compound	symmetry	system	theory	remark	result	experiment
Ru2AlSn (100) surface	Fm-3m	2 Ru termination above AlSn and, on the other side, AlSn termination above 2 Ru	r2SCAN	-	γ_avg 2.63 J/m^2; average of the principal surface stresses (mean of both faces, tension positive) 1.2 N/m	-
CaMg2Bi2	P-3m1	Mg_i, at the defect's most favorable μ limit	r2SCAN+rVV10 with HSE06 band edges	further charges may be stable	formation energy (EF = Eg/2) 1.28 eV	-
T2-MgAl2C2	-	vanadium on the Mg site, at the defect's most favorable μ limit	r2SCAN with HSE06 band edges	-	formation energy (EF = Eg/2) 1.33 eV	-
MgSeO3·2H2O (011) surface	P21/c	OH (out of O2H) termination above 2 H, O (out of O2H) and O, from the bulk band edges	r2SCAN	-	E_vac − E_VBM 6.6 eV	-
sinoite (Si2ON2)	-	B_N	HSE06	further charges may be stable	ZPL of the conduction-band-to-defect transition (initial charge state 0) 3.40 eV; reorganization energy for electron capture by the q = 0 defect 0.96 eV; mean phonon energy ħω for electron capture at q = 0 95 meV; lower limit on the Huang–Rhys factor for electron capture by a center of charge 0 10.1; configuration-coordinate crossing-point barrier for electron capture by the 0 charge state 1.55 eV; emission peak energy for radiative electron capture in charge state 0 2.44 eV	-
Ti3O3N2	Cmcm	O vacancy, site 8f at 0 0.04 0.12	DD-RSH-CAM	further charges may be stable	charge-state transition level (+/2+) referenced to the VBM 2.89 eV; charge-state transition level (+/2+) under the CBM 0.35 eV	-
EuPd2Si2 (001) surface	I4/mmm	Eu termination above Si and, on the other side, Si termination above 2 Pd	r2SCAN	-	γ_avg 1.38 J/m^2; average of the principal surface stresses (mean of both faces, tension positive) 0.3 N/m	-
příbramite (CuSbSe2)	-	(100)-oriented surface, 2 Se termination above Sb, from the bulk band edges	HSE06	-	conduction band minimum below the vacuum level 4.2 eV	CuSbSe2 (Pnma): electron affinity = 3.84 eV (hydrazine solution-processed film, from valence band edge plus gap)
Cu2O	Pn-3m	nearest-neighbor H_i–V_O pair	r2SCAN	the atom fills the vacancy	E_bind ((V_O-H_i)^{+} from V_O^{0} + H_i^{+}, energy released on pairing) 0.47 eV	-
Mg3TiNi2	Fd-3m	V_Mg^{0}, at the Mg-rich extreme	r2SCAN	-	formation energy of the unrelaxed defect 2.18 eV; change in total magnetic moment 0.0 μ_B	-
HfTi3N4	Pm-3m	dilute Mg solute	r2SCAN	it replaces Ti; with a chemical potential of -2.13 eV for the replaced atom	heat of solution ΔH_sol from the pure element -1.14 eV	-
rutile ZnF2	P42/mnm	V_F^{0}, at the F-rich extreme	r2SCAN	-	formation energy of the unrelaxed defect 5.81 eV; change in total magnetic moment 1 μ_B	-
CsCl-type YZn (111) surface	-	half a plane of Zn termination above Y	r2SCAN	-	direction-averaged surface stress (tensile positive) 1.4 N/m	-
olivine-type Mg2SiS4	Pnma	Mg vacancy, site 4c at 0.23 0.25 0.49, in the growth that favours it most	r2SCAN with HSE06 band edges	further charges may be stable	formation energy E_f of the defect with charge +2 for a Fermi level at the top of the valence band 1.15 eV; formation energy E_f of the defect with charge 0 for a Fermi level at the top of the valence band 2.39 eV; formation energy E_f of the defect with charge -1 for a Fermi level at the top of the valence band 3.31 eV; formation energy E_f of the defect with charge -2 for a Fermi level at the top of the valence band 4.70 eV	-
full-Heusler Ru2MnSi (111) surface	-	half a plane of Si termination above Ru	r2SCAN	-	E_vac − EF 4.7 eV	-
Ca3Ga2P4	C2/c	Ga_P, Wyckoff position 8f (0.11, 0.33, 0.48)	DD-RSH-CAM	-	charge-state transition level (+/2+) referenced to the VBM 0.19 eV; charge-state transition level (+/2+) under the CBM 1.65 eV; charge-state transition level (0/+) referenced to the VBM 0.36 eV; charge-state transition level (0/+) under the CBM 1.48 eV; charge-state transition level (-/0) referenced to the VBM 0.64 eV; charge-state transition level (-/0) under the CBM 1.20 eV	-